Calculated properties

| formula | symmetry | case | theory | result |
|---|---|---|---|---|
| TaNb2SbO10 | P4mm | - | DFT-PBEsol | calculated min. direct gap 1.048 eV |
| TaSnS4 | - | free-standing 2D crystal, uniaxially strained in-plane by +1.5%, normal to a shortest lattice vector | DFT-PBEsol | work function Φ 5.6 eV |